Simulation summary

| formula | system | theory | remark | result |
|---|---|---|---|---|
| Si(111):H with one H per top Si | etch step (*Si)SiCl3 + HCl(g) → *SiH + SiCl4(g) (HCl breaking the last Si-Si back bond), surface unit cell of 1.15 nm² | r2SCAN+rVV10 | - | zero-point correction to the activation barrier from the adsorbed state -0.07 eV; zero-point contribution to the energy of the transition state above the separated reactants -0.04 eV; zero-point correction to the adsorption energy before reaction 0.03 eV; zero-point energy correction to the reaction energy, from separated reactants to separated products 0.05 eV |
| low-cristobalite SiO$_{2}$(101) with 4.9 single silanol groups per square nanometre | reaction O-SiH(NMe2)2* + NH3 → O-SiH(NH2)(NMe2)* + HNMe2 (co-reactant's ligand exchange; following O-H* + SiH(NMe2)3 → O-SiH(NMe2)2* + HNMe2; the grafted Si is bonded to one O of the surface), surface cell area 1.63 nm² | r2SCAN+rVV10 | the saddle covers only a later part of the step; the saddle may be that of another motion | zero-point energy correction to the activation energy from the adsorbed state -0.01 eV; zero-point vibrational contribution to the energy of the activated complex, relative to the separated reactants 0.10 eV |
| clean Si(001)-(2×1) with one Sb substituted at the closest like top-layer site that is not bonded to the reaction site | reaction SiH2Cl2(g) → SiHCl2* + H* (dissociative adsorption) at the two atoms of one dimer (bare Si and bare Si), surface cell area 2.36 nm² | r2SCAN+rVV10 | - | zero-point energy correction to the activation energy from the adsorbed state -0.02 eV; zero-point vibrational contribution to the energy of the activated complex, relative to the separated reactants -0.01 eV; zero-point energy correction to the adsorption energy before reaction 0.01 eV; ZPE correction to the reaction energy, separated reactants → product 0.02 eV |
| Nb(110) with 4.9 Cl per nm² on its terrace | etch step *NbOCl + *Cl → NbOCl2(g) (the Nb is an adatom, and takes Cl from the terrace), 1.23 nm² cell | r2SCAN+rVV10 | the saddle may be that of another motion | zero-point correction to the activation barrier -0.02 eV |
| otherwise H-covered 4H-SiC(0001) with bilayer steps | reaction C3H8(g) → CH(CH3)2* + H* (dissociative adsorption; CH(CH3)2 goes to the Si atom and H to the C atom) at an atom of a step's edge and the lower terrace's nearest (bare C and bare Si), 2.62 nm² cell | r2SCAN+rVV10 | - | zero-point energy correction to the activation energy from the adsorbed state -0.17 eV; zero-point vibrational contribution to the energy of the activated complex, relative to the separated reactants -0.18 eV; zero-point energy correction to the adsorption energy before reaction -0.01 eV; ZPE correction to the reaction energy, separated reactants → product -0.01 eV |
| β-Si$_{3}$N$_{4}$(0001) terminated with 6.0 NH$_{2}$ and 6.0 NH groups per nm² | reaction Hf-N-H* + Si2Cl6 → Hf-N-Si(SiCl3)Cl2* + HCl (next cycle's ligand exchange; following N-H* + HfCl4 → N-HfCl3* + HCl and then N-HfCl3* + NH3 → N-HfCl2(NH2)* + HCl and then N-HfCl2(NH2)* + NH3 → N-HfCl(NH2)2* + HCl and then N-HfCl(NH2)2* + NH3 → N-Hf(NH2)3* + HCl; the grafted Hf is bonded to one N and two NH2 of the surface; SiCl3 = trichlorosilyl), surface cell area 1.50 nm² | r2SCAN+rVV10 | - | zero-point energy correction to the activation energy from the adsorbed state -0.05 eV; zero-point vibrational contribution to the energy of the activated complex, relative to the separated reactants 0.05 eV; zero-point energy correction to the adsorption energy before reaction 0.09 eV; zero-point energy correction to the reaction energy from the separated reactants to the separated products -0.12 eV |
| clean Si(001)-(2×1) capped with a single atomic layer of Ge | reaction AsH3(g) → AsH2* + H* (dissociative adsorption) at the two atoms of one dimer (bare Ge and bare Ge), surface cell area 2.36 nm² | r2SCAN+rVV10 | - | zero-point energy correction to the activation energy from the adsorbed state -0.09 eV; zero-point vibrational contribution to the energy of the activated complex, relative to the separated reactants -0.03 eV; zero-point energy correction to the adsorption energy before reaction 0.06 eV; ZPE correction to the reaction energy, separated reactants → product 0.05 eV |
| H/Ge(110) at a coverage of one H on every top-layer Ge atom | etch step (*Ge)(*GeH)2GeH + HBr(g) → (*Ge)(*GeH)2GeBr + H2(g) (HBr replacing H), 1.36 nm² supercell | r2SCAN+rVV10 | - | ZPE correction to the activation energy from the adsorbed state -0.02 eV; zero-point energy difference, transition state minus isolated reactants 0.00 eV; ZPE correction to the reactant adsorption energy 0.02 eV; zero-point energy correction to the reaction energy from separated reactants to separated products -0.07 eV |
| clean (10$\bar{1}$0)-oriented GaN surface | reaction NH3(g) → NH2* + H* (dissociative adsorption; NH2 goes to the Ga atom and H to the N atom) at two bonded surface atoms (bare Ga and bare N), surface cell area 1.32 nm² | r2SCAN+rVV10 | - | zero-point energy correction to the activation energy from the adsorbed state -0.14 eV; zero-point vibrational contribution to the energy of the activated complex, relative to the separated reactants -0.02 eV; zero-point energy correction to the adsorption energy before reaction 0.12 eV |
| fluorinated (10$\bar{1}$0)-oriented wurtzite ZnO, fluorine areal density 11.9×10¹⁴ cm⁻² | ligand transfer F* + Ga(CH3)3 → CH3* + GaF(CH3)2, which hands CH3 to a top Zn atom (originally bonded to 4 F and 1 O), surface unit cell of 1.34 nm² | r2SCAN+rVV10 | the surface is metastable, as it has a lower form | zero-point correction to the activation barrier from the adsorbed state -0.01 eV; zero-point contribution to the energy of the transition state above the separated reactants 0.00 eV; zero-point correction to the adsorption energy before reaction 0.01 eV; zero-point energy correction to the reaction energy, from separated reactants to separated products 0.00 eV |
| Rh(111) clean surface | reaction MoO2Cl* → MoO2* + Cl* (further dissociation; following MoO2Cl2 → MoO2Cl* + Cl*; the grafted Mo is bonded to three Rh of the surface), surface cell area 0.99 nm² | r2SCAN+rVV10 | r2SCAN+rVV10's magnetism here may be an artefact | zero-point correction to the activation barrier -0.02 eV; zero-point energy correction to the reaction energy -0.01 eV |
| hydroxylated ($\bar{1}$11) surface of monoclinic HfO$_{2}$, bearing 2.3 terminal and 2.3 bridging OH groups per square nanometre | reaction O-H* + Ir(acac)3 → O-Ir(acac)2* + Hacac (first ligand exchange), surface cell area 1.31 nm² | r2SCAN+rVV10 | crowded by its periodic images | zero-point energy correction to the activation energy from the adsorbed state -0.01 eV |
| InP(100)-(2×2), ending in P dimers with one H each | etch step *In + *PH + HF(g) + HF(g) → *In-F + *PH-H + HF(g) (HF splitting its H-F bond over In and PH, with a second HF as the proton's relay), 1.39 nm² cell | r2SCAN+rVV10 | - | zero-point correction to the activation barrier from the adsorbed state -0.08 eV; zero-point contribution to the energy of the transition state above the separated reactants 0.04 eV; zero-point correction to the co-adsorption energy of both molecules before reaction 0.12 eV; zero-point energy correction to the reaction energy, from separated reactants to separated products 0.01 eV |
| beta-ZrF$_{4}$ ($\bar{1}$11) | ligand transfer F* + HCl → Cl* + HF, which hands Cl to a top Zr atom (originally bonded to 6 F), surface unit cell of 1.80 nm² | r2SCAN+rVV10 | - | zero-point correction to the activation barrier from the adsorbed state -0.03 eV; zero-point contribution to the energy of the transition state above the separated reactants 0.02 eV; zero-point correction to the adsorption energy before reaction 0.05 eV; zero-point energy correction to the reaction energy, from separated reactants to separated products 0.05 eV |
| bare NiSi(010), in the setting Pnma, whose b is the shortest axis | etch step SF6(g) → 2 F (each on 1 Si) + SF4 (on 1 Ni), where the SF4 is held only through its F, with no bond from its S to the surface (SF6 breaking its S-F bond), 1.13 nm² cell | r2SCAN+rVV10 | a structure isn't fully relaxed; the surface is metastable, as it has a lower form | zero-point correction to the activation barrier from the adsorbed state -0.13 eV; zero-point contribution to the energy of the transition state above the separated reactants -0.12 eV |
| GaAs(110), with one OH on each top Ga and one H on each top As | etch step *Ga + *OH + HF(g) + H2O(g) → *Ga-F + H2O(g) + H2O(g) (HF turning OH into H2O, with H2O as the proton's relay), surface unit cell of 1.35 nm² | r2SCAN+rVV10 | the surface is metastable, as it has a lower form | zero-point correction to the activation barrier from the adsorbed state -0.02 eV; zero-point contribution to the energy of the transition state above the separated reactants 0.19 eV; zero-point correction to the co-adsorption energy of both molecules before reaction 0.21 eV; zero-point energy correction to the reaction energy, from separated reactants to separated products 0.04 eV |
| Cu(100) with 3.9×10¹⁴ cm⁻² Cl adsorbed on the terrace | etch step *CuCl + *Cl → CuCl2(g) (the Cu is an adatom, and takes Cl from the terrace), surface unit cell of 1.01 nm² | r2SCAN+rVV10 | - | zero-point correction to the activation barrier -0.01 eV |
| unpassivated TiN(100) surface | etch step *NH + HBr(g) → Br (on 1 Ti) + *NH-H (HBr splitting its H-Br bond; once the site has reacted with 1 HBr), surface unit cell of 1.16 nm² | r2SCAN+rVV10 | - | zero-point correction to the activation barrier from the adsorbed state -0.02 eV; zero-point contribution to the energy of the transition state above the separated reactants 0.00 eV; zero-point correction to the adsorption energy before reaction 0.02 eV; ZPE correction to the reaction energy (separated reactants → product) 0.14 eV |
| Ge(111):H | reaction Cl(g) + H* → HCl(g) (abstraction by a radical) at a surface Ge atom, surface cell area 1.25 nm² | r2SCAN+rVV10 | - | zero-point energy correction to the activation energy from the adsorbed state -0.07 eV; zero-point vibrational contribution to the energy of the activated complex, relative to the separated reactants -0.04 eV; zero-point energy correction to the adsorption energy before reaction 0.03 eV; zero-point energy correction to the reaction energy from the separated reactants to the separated products -0.03 eV |